Task: estimate the r2SCAN+rVV10 result for a loss peak (mostly the O-H stretch of OH bonded to Hf; the lower in wavenumber of 2 such) in the infrared difference spectrum (after less before, reacting groups only, field normal to the surface, 20 cm-1 line width) of the step Hf-O-H* + GaMe3 → Hf-O-GaMe2* + CH4 (earlier: HfCl4 binds at O-H and loses Cl as HCl, then H2O replaces the grafted group's Cl with OH, releasing HCl (three times)) on low-cristobalite SiO2(101) (single-silanol coverage: 4.9 nm⁻²) (1.6 nm² surface cell) (remark: such values missed their lab check in r2SCAN+rVV10; the product may have lower forms).
Answer: harmonic frequency ω 3807 1/cm